First-principles data

| formula | symmetry | case | theory | electronic density of states near the Fermi level (within about 0.2 eV) [states/eV per atom] |
|---|---|---|---|---|
| RuIrNi2Al4 | Pmm2 | - | MS2 | 0.419 |
| orthorhombic CoB2 (cobalt diboride) | Pmmn | - | MS-B86bl | 0.642 |
| trigonal TaNb3Mo2C3 | P3m1 | - | rVV10 | 0.403 |
| trigonal HfTi2Te6 | P-31m | -2% biaxial strain in the (0001) plane | rev-vdW-DF2 | 0.491 |